Simulation summary

Li2CdTiO4 in I-42m, neutral O vacancy, O-rich by DFT-r2SCAN -> E_f 5.0 eV
Ba2Zn6Ge3 in P-62m, (10-10) surface by the study of adsorption in BEEF-vdW (on RPBE's structures) -> BEEF-vdW ensemble uncertainty in the O adsorption energy 0.56 eV
Zr2Be2Zn in P4/mbm by DFT-r2SCAN -> total magnetic moment per atom 0.0 μB per atom
chalcopyrite AgGaS2 in I-42d by an optimally tuned hybrid with spin-orbit coupling -> calculated Eg 2.6 eV; vs experiment: band gap 2.73 eV
IrSbTe in P213 by DFT-HSE06 -> calculated minimum direct band gap 1.61 eV
L21 Ni2TiIn by DFT-r2SCAN -> B0 164 GPa
Zr3Ag4Zn2 in Cccm by DFT-r2SCAN -> atomic volume 18 Å³ per atom
Sr3GaN3 in P63/m, gap: HSE06, wavelength: 589, thickness: 500 by an independent-particle absorption spectrum (r2SCAN, shifted to HSE06's gap) -> calculated optical absorption edge minus bandgap 0.32 eV, refractive index at 589 nm 2.72, birefringence (λ = 589 nm) 0.631
La3BiO6 in C2/c by DFT-HSE06 -> calculated Eg 3.6 eV
CaCd2As2 in P-3m1 by an optimally tuned hybrid with spin-orbit coupling -> calculated Eg 0.8 eV
Mn3Ni12As in Im-3m by DFT-r2SCAN -> total magnetic moment per atom 1.1 μB per atom
Hf2Ta2Al3 in P6/mmm by DFT-r2SCAN -> total magnetic moment per atom 0.0 μB per atom
Ta2GaC MAX phase in P63/mmc, (10-10) face by DFT-r2SCAN -> surface energy γ 2.1 J m-2
Er2Zr3Sn4 in P21/c by DFT-r2SCAN -> B0 93 GPa
Ge2As2Se5 in P-3m1 by optB86b-vdW -> total magnetic moment per atom 0.0 μB per atom
Sr2Rh4SnSb3 in P-4m2 by DFT-r2SCAN (remark: the magnetic order is undecided) -> maximum atomic magnetic moment μ_max 0.27 μ_B, Js 0.03 T, absolute value of the spin polarization at EF 6 %, lowest energy among non-FM spin configurations, referenced to FM 1 meV per magnetic atom
TiV3O9 in Cc, (0 1 0) face by r2SCAN+U -> E_ads (H2O, metal/metalloid ion site) -1.18 eV, E_ads (NH3, metal/metalloid ion site) -1.61 eV, ΔΔE_ads(H2O − NH3) at a metal/metalloid ion site 0.44 eV
In31OsTe16S32 in Cm by r2SCAN+rVV10 -> D_calc 4.61 g/cm³, energy above the convex hull of competing phases 75 meV per atom, atomisation energy per atom 3.44 eV atom⁻¹
C6ON4 in P21/c, (1 0 1) face by r2SCAN+rVV10 -> surface energy γ 0.1 J m-2
LaNi4B in P6/mmm, (11-23) face, treated as non-magnetic by DFT-r2SCAN -> surface energy γ 1.8 J m-2
K2Cu2SnTe4 in Ibam by r2SCAN+rVV10 -> atomic volume 31 Å³ per atom
Li4Ge5O12 in P-1, (1 1 1) face by DFT-r2SCAN -> E_vac − E_VBM 6.2 eV
Co2Ge in Pnma, treated as non-magnetic by DFT-r2SCAN -> atomic volume 11 Å³ per atom
K6CdBr8 in Fm-3m by r2SCAN0 -> r²SCAN0 energy gap Eg 5.73 eV